Computed values

At the DFT-PBE level, NaVS2 (C2/m) (+3% equibiaxial strain in (001)) shows a net magnetic moment of 0.00 μB/atom.
According to DFT-r2SCAN, MnFeNi2 (P4/mmm) has a net magnetic moment of 0.00 μB/atom.
According to PBE+U, YBiV2O8 (I-4m2) has a net magnetic moment of 0.00 μB/atom.
According to DFT-PBE, spinel ZnMn2O4 (ε_[001] = -1.2%, uniaxial) (remark: not the ground state) has a net magnetic moment of 1.14 μB/atom.